With r²SCAN+rVV10//rev-vdW-DF2, we obtain for CH<sub>3</sub>CH<sub>2</sub>OH(ads) → CH<sub>3</sub>CH<sub>2</sub>O(ads) + H(ads) on Ru(0001) at a CH<sub>3</sub> precoverage of 5.9 nm⁻² (lateral cell area: 1.02 nm²) (remark: the same calculation in rev-vdW-DF2 missed its lab check on clean surfaces' barriers; any barrier to entering the layer is left out) an E<sub>TS</sub> relative to the gas-phase reactant of 0.19 eV. With DFT-r2SCAN, we obtain for a Ga atom (bonded to 4 O; 3.66 Å from the defect) at interstitial H (charge +1; as a hydroxyl; nearest metals Ga at 2.3 Å, Ga at 2.4 Å, Ga at 2.7 Å, Ga at 2.8 Å and In at 2.9 Å) in amorphous In-Ga oxide (In:Ga = 1:1) (remark: not checked against measurements; a learned potential made the glass; without the cell's charged background, about 0.2 eV higher per unit of positive charge; with the core hole its sign may differ) a Ga 1s binding energy shift in the initial-state approximation, relative to the Ga mean in the pristine film of 0.12 eV and a Ga 1s binding energy shift in the initial-state approximation, relative to the same atom without the defect of 0.03 eV. Calculations on the reaction Fe(acac)3* → Fe vacancy + Fe(acac)3(g) at a top Fe atom (originally bonded to 5 F) on 5-fold site on the FeF<sub>3</sub>(01-12) surface (A = 1.33 nm² per surface cell) with HSE06-D3(BJ)//r²SCAN+rVV10 (remark: not checked against measurements; a state may be metastable; another spin state is close in energy; crowded by its periodic images) yield an etch product desorption energy of 2.09 eV. Calculations on diffusion of the O interstitial or interstitialcy along the (10-12) twin boundary in WC-type TaN with RPBE (remark: not checked against measurements) yield a migration energy barrier in the [1-210] direction of 1.32 eV, a migration energy barrier in the [10-1-1] direction of 3.78 eV, a lowest-direction migration energy relative to bulk of -2.44 eV and a migration barrier in the easiest direction minus the bulk's, plus the segregation energy of -5.46 eV. With DFT-PBEsol, we obtain for a single Zr adatom on Nb(110) (remark: the same calculation in r2SCAN+rVV10 missed its lab check on barriers) a hopping barrier along the easiest diffusion direction of 0.170 eV. With HSE06 on r²SCAN geometries, we obtain for an H atom (neighbours Zn at 1.65 Å (which has 3 O), Zn at 1.70 Å (3 O); nearest O at 2.54 and 2.60 Å) at an O vacancy with one H 2.8 Å away (charge -1; as H on metal; the missing O was bonded to 2 Ga and 1 Zn; the metals nearest to the vacant site are Ga at 1.5 Å, Zn at 1.9 Å, Ga at 2.1 Å, Zn at 3.3 Å and Ga at 3.4 Å) in amorphous GaZnO_x (Ga/Zn = 1/1) (remark: such values missed their lab check, which had only other elements; a learned potential made the glass; metals trap two of the electrons) a ²H quadrupole coupling constant C_Q of 0.069 MHz and an asymmetry parameter η of the electric field gradient tensor of 0.31. With DFT-r2SCAN, we obtain for an O atom (bonded to 3 In and 1 Zn; 3.21 Å from the defect) (the higher in coupling of 2 such) at an O vacancy with one H 2.2 Å away (charge -1; as H on metal; the missing O was bonded to 2 In and 1 Zn; the metals nearest to the vacant site are Zn at 1.7 Å, In at 2.0 Å, In at 2.4 Å, Zn at 2.9 Å and Ga at 3.5 Å) in non-crystalline In–Ga–Zn oxide with [In]:[Ga]:[Zn] = 2:1:2 (remark: such values missed their lab check; a learned potential made the glass; metals trap two of the electrons, and in HSE06 such forms are almost never as stable as charge +1) a NQCC C_Q for ¹⁷O of 2.72 MHz and an asymmetry parameter η of the electric field gradient tensor of 0.14. Calculations on an O atom (of a hydroxyl; neighbours Ga at 1.85 Å (which has 4 O), Ga at 2.09 Å (5 O); H at 0.987 Å; 0.99 Å from the defect) at interstitial H (charge +1; as a hydroxyl; nearest metals Ga at 2.3 Å, Ga at 2.4 Å, Ga at 2.6 Å, Zn at 2.6 Å and Zn at 3.0 Å) in amorphous Ga-Zn oxide (Ga:Zn = 2:1) (1 eV broadening, energy scale calibrated to ZnO's measured peak) with r²SCAN with a full core hole (remark: not checked against measurements; a learned potential made the glass) yield an O K-edge XANES peak height (absolute cross section, peak 1 of 3) of 0.70 Mb, an O K-edge XAS intensity at the top of peak 2 of 3 (as a cross section) of 1.09 Mb and a σ<sub>peak</sub> (O K-edge XAS, peak 3 of 3) of 1.24 Mb. With r²SCAN on HSE06 geometries, we obtain for technetium on a lattice site (Tc<sub>C</sub>) in cubic diamond (C) (charge +1, spin 1, about Td symmetry, nucleus: C with 4 C at 1.54 to 1.56 Å, 2.96 Å from the atom with the most spin, mean of 12 alike) a Voronoi spin population of the atom of -0.001 electrons. With ωB97M-V//ωB97X-D3(BJ), we obtain for the product complex of the gas-phase abstraction Al(CH3CH(CH3)O)(CH3)2 + NH2 → Al(CH3CH(CH3)O)(CH2)(CH3) + NH3 (total electron spin 1/2) (remark: not checked against measurements) a ΔH(298 K) relative to separated reactants of -128.1 kJ/mol. Calculations on a defect pair of a scandium atom occupying a hafnium lattice site and copper in an interstitial position (Sc<sub>Hf</sub>–Cu<sub>i</sub>) in monoclinic HfO<sub>2</sub> (charge 0, atom: O with 1 Cu at 2.05 Å, 3 Hf at 2.18 to 2.28 Å and 1 Sc at 2.28 Å, 2.0 Å from the defect) with r²SCAN ΔSCF (remark: such values missed their lab check) yield an O 1s core-level shift relative to the same site in the perfect crystal of 0.06 eV, an O 1s BE shift referenced to the mean over O sites in the pristine host of 0.30 eV, an initial-state component of the oxygen 1s XPS chemical shift, referenced to the same crystallographic site in the defect-free host of 0.23 eV and a ΔE<sub>B</sub>(O 1s) due to final-state effects (vs. the same site in the pristine host) of -0.17 eV. With DD-RSH-CAM, we obtain for a hafnium atom occupying an aluminum lattice site (Hf<sub>Al</sub>) in ordered In<sub>0.25</sub>Al<sub>0.75</sub>As in P-43m (ordered alloy) a nearest-neighbour Hf–As distance, charge state +1 of 2.61 angstrom, a displacement of Hf from the lattice site in charge state +1 of 0.02 angstrom, a nearest-neighbour Hf–As distance, charge state 0 of 2.61 angstrom and a displacement of Hf from the lattice site in charge state 0 of 0.02 angstrom. Calculations on the gas-phase ion-pair formation e⁻ + NEtMe2 → NMe2⁺ (rearranged) + C2H5⁻ + e⁻ (parent molecule: ethyldimethylamine) with CCSD(T)//ωB97X-D3(BJ) (remark: not checked against measurements) yield a thermochemical reaction threshold ΔE(0 K) of 9.27 eV. Calculations on an In atom (bonded to 4 O; 2.50 Å from the defect) at interstitial H (charge -1; as H on metal; nearest metals Zn at 1.7 Å, In at 1.9 Å, Zn at 2.2 Å, In at 2.5 Å and Zn at 2.9 Å) in amorphous InZnO_x (In/Zn = 1/3) with LAK on r²SCAN geometries (remark: such values missed their lab check, which had only other elements; a learned potential made the glass; usually not the lowest form at this charge) yield a ¹¹⁵In quadrupolar coupling constant C_Q of 273 MHz. Calculations on Lu<sub>2</sub>Ni<sub>2</sub>Al in Immm with DFT-r2SCAN (remark: not checked against measurements) yield a λ of 0.295, a λ<sub>tr</sub> (∥ a) of 0.293, an electron–phonon transport coupling parameter λ<sub>tr</sub> for current along b of 0.308, a transport EPC constant λ<sub>tr</sub> (c axis) of 0.334 and an ω<sub>log</sub> of 14.9 meV. With ωB97M-V//ωB97X-D3(BJ) (ωB97X-V for some structures), we obtain for the gas-phase oxidative addition MoI4 + Si2H6 → Mo(SiH3)2I4 (remark: this method missed its lab check on activation energies; DFT didn't confirm the whole path; spin-contaminated) a TS enthalpy at 298 K relative to separated reactants (singlet pathway, step 1 of 2) of 24.1 kJ/mol.